Computed values

Calculations on Li15Sb2As3 [Cmcm] with r2SCANh yield a formation energy of -0.80 eV/atom.
Calculations on Sm$_{2}$SCl$_{4}$ [C2/c, #15] with DFT-r2SCAN yield a formation energy of -2.60 eV/atom.